Computed values

Mg substituting for Al near the a-Al2O3/a-InGa3Zn2O8 interface, 0.0 Å from interface 1 in a-InGa3Zn2O8, coordinated by 5 O | HISS (remark: one site in one model; involves a charge at which the stack's own anions bond to each other; the same calculation in HSE06 missed its lab check) | (+1/-1) charge transition level above the VBM of amorphous InGa3Zn2O8: 1.45 eV
diamond cubic Si, Si–Bi complex (Si_i–Bi_Si), charge 0, spin 1/2, about Cs symmetry, nucleus: Si with 4 Si at 2.35 to 2.43 Å, 3.24 Å from the atom with the most spin, mean of 2 alike | DD-PBE0 on HSE06 geometries | site spin magnetisation (Voronoi-cell integration): 0.027 electrons
F-43m phase of ZnSe with Cu-for-Zn substitution at 6.25% of the Zn positions (doping level 1.4×10²¹ cm⁻³), periodic neutral impurities, r2SCAN lattice of the undoped host, spin-orbit coupling neglected | HSE06 on r²SCAN geometries (remark: not checked against measurements) | Fermi level position below the VBM in a rigid-band model of the undoped host with the same number of holes: 0.231 eV | DOS(EF) of the pristine host under equivalent rigid-band hole doping: 9.2e+21 per eV per cm³
β-Ga2O3 (C2/m) with substitutional Bi_Ga at a concentration of 3.2×10²¹ cm⁻³ (8.33% of Ga sites), periodically repeated neutral dopants, site with 6 O neighbors, r2SCAN lattice constants of the pristine host, no SOC | TASK on r²SCAN geometries (remark: not checked against measurements; the conduction band edge is ill-defined) | doping-induced shift of the lowest level of the split conduction band edge: -3.059 eV | CB-edge spectral weight in the lowest split level: 29 % | energy of the second-lowest split conduction-band-edge level in the doped crystal relative to the undoped edge: 0.622 eV | spectral weight of the second-lowest sublevel of the split CBM: 65 %
interstitial O near the a-Al2O3/a-In3GaZn2O8 interface, in a-In3GaZn2O8 2.4 Å from interface 1, nearest neighbours 2 Ga + 1 O when q = +2, 2 Ga + 1 Zn when q = -2 | TASK (remark: one site in one model; the defect moves or rebonds away from this site; not converged with the cell's size; the same calculation in HSE06 missed its lab check) | effective electron correlation energy, U_eff, of the defect in charge state +1: 0.67 eV
hydroxylated monoclinic HfO2(-111), with 2.3 terminal OH and 2.3 bridging OH per nm², surface Hf atom (bonded to 6 O, and to N of the adsorbate; 1.8 Å below the adsorbate-free surface's top heavy atom) beside intact adsorbed tBuNH2, coverage 0.76 per nm² | r²SCAN ΔSCF on r²SCAN+rVV10 geometries (remark: its lab check passed, but had no case like this; its calibration, in a metal, may not carry over; less sure for a transition metal in a compound) | binding energy Eb of the hafnium 4f7/2 level with respect to the vacuum level of the surface without adsorbates (calibrated to one measured line): 21.46 eV
formation of [Cr(NO3)2(H2O)4]⁺ from [Cr(NO3)(H2O)5]²⁺ and NO3⁻ with release of H2O in aqueous solution, ligand, in any protonation state: nitrate | r²SCAN-D4/SMD//B3LYP-D4 with no outer waters (remark: the same calculation in ωB97M-V/SMD missed its lab check; the method's mean absolute error on like measurements is 10.1 log units) | log10 of the stability constant at 25 °C: 4.9
4H-SiC [P63mc], vanadium (V, which isn't a vacancy) on Si's site next to a vacancy of C, 4H polytype, charge -2, spin 1/2, on the hexagonal site of C and the quasi-cubic site of Si, about Cs symmetry, nucleus: C with 4 Si at 1.88 to 1.91 Å, 2.85 Å from the atom with the most spin | HSE06 | isotropic HFCC for ¹³C: -13.0 MHz | dipolar part of the ¹³C hyperfine interaction, (A∥ − A_iso)/2: -0.80 MHz | site spin magnetisation (Voronoi-cell integration): -0.013 electrons | Ns↑ − Ns↓ in the atom's PAW sphere: -0.002 electrons | p contribution to the site's PAW-sphere spin magnetisation: -0.006 electrons